In₃SeBr₇ (P3m1)
functional: HSE
calculated energy band gap: 3.09 eV

Au₂S (Pn3̄m)
functional: HSEsol
calculated energy band gap: 2.70 eV

CoTcCl₅ (C2/m)
functional: r2SCAN+U+rVV10
calculated energy band gap: 0.82 eV

Yb₂O₃ (R3̄c)
functional: r2SCAN+rVV10
calculated energy band gap: 0.54 eV
lab value: Yb2O3 (Ia-3): band gap = 5.2 eV

FeCr₂Te₄ (C2/m)
functional: r2SCAN+rVV10
calculated energy band gap: 0.00 eV

Cs₂MgSnS₄ (C2)
functional: HSE
calculated energy band gap: 3.70 eV

rock-salt SiC (Fm-3m), no spin
functional: r²SCAN
calculated energy band gap: 0.00 eV
lab value: SiC (4H, P63mc): band gap = 3.26 eV (below 5 K)

ordered RbAlSe₁.₅S₀.₅ (C2/c)
functional: HSEsol
calculated energy band gap: 3.46 eV

Na₃CrF₆ (P2₁/c)
functional: r2SCAN+U
calculated energy band gap: 4.23 eV

ordered Na₀.₅Li₁.₅SO₄ (P1)
functional: HSE
calculated energy band gap: 7.23 eV

AcTeI (P4/nmm)
functional: HSE
calculated energy band gap: 1.41 eV

CuBr (P4̄3n)
functional: HSE
calculated energy band gap: 1.90 eV
lab value: CuBr (γ, F-43m): band gap = 2.91 eV (298 K, direct)

In2ZrBr6 (P4/mnc)
functional: r²SCAN
calculated energy band gap: 2.49 eV

LuCuAs₂ (P4/nmm)
functional: HSE
calculated energy band gap: 0.00 eV

Cr₂GeS₄ (Ima2)
functional: r²SCAN
calculated energy band gap: 0.22 eV

SrMg₂Sb₂ (P3̄m1)
functional: GGA-PBE
calculated energy band gap: 1.00 eV